Simulation summary

- Ba4Cu2Sc2O9 [No. 69]: DFT (r2SCAN) net magnetic moment 0.0 μB per atom
- FeNi4Pt [C2/m]: DFT (r2SCAN) nearest neighbours (Ni–Ni) 2.48 Å, nearest neighbours (Fe–Ni) 2.50 Å, nearest neighbours (Ni–Pt) 2.55 Å
- Sc3HfAs4 [No. 65]: DFT (r2SCAN) interband ε2 (3 eV) 12, interband ε2 (5 eV) 11
- La2CuAgAs2O2 [No. 115]: DFT (r2SCAN) formation energy -1.9 eV per atom
- Ti4GaC2Sb [No. 187]: DFT (r2SCAN) mean Bader charge (Ti) 1.51 e, mean Bader charge (Ga) -0.96 e, mean Bader charge (C) -2.09 e, mean Bader charge (Sb) -0.89 e
- CaNiIn2 [Cmcm]: DFT (r2SCAN) unscreened plasma energy of free electrons 4.64 eV, least unscreened plasma energy over polarisations 3.68 eV, lowest plasmon 11.94 eV, sunlight absorbed by an opaque piece 41 %, daylight through a 10 nm film 26 %, width of hyperbolic range 0.00 eV
- In8SnBi6 [No. 148]: r2SCAN+rVV10 electrons per atom (filled shells, In 5s) 1.4, band centre from the Fermi level (filled shells, In 5s) -4.91 eV, electrons per atom (filled shells, In 5p) 1.7, electrons per atom (filled shells, Sn 5s) 1.7, band centre from the Fermi level (filled shells, Sn 5s) -6.67 eV, electrons per atom (filled shells, Sn 5p) 2.3
- ZrTi2C3 [No. 164]: DFT (r2SCAN) absorption of a small sphere in water (400 to 700 nm) 13 μm²/μm³, absorption of a small sphere in water (700 to 1350 nm) 6.0 μm²/μm³
- NaCu2AmF8 [I422]: DFT (r2SCAN) electron mass (in the ab plane) 5.2 m_e, electron mass (along c) 3.7 m_e
- La8RhIr3Au4 [R-3m]: DFT (r2SCAN) colour CIELAB (L*) 76, colour CIELAB (a*) 9, colour CIELAB (b*) 11, colour CIELAB (C*) 14
- SrNiSn2 [Cmcm]: DFT (r2SCAN) resistivity times mean free path along worst axis 21.0 ×10⁻¹⁶ Ω m²
- Ca12Zn6Ga [Im-3]: DFT (r2SCAN) quadrupole coupling size (Zn) 12.0 MHz, highest NQR line (Zn) 3.24 MHz, field gradient Vzz (Ga) 0.00 ×10²¹ V/m²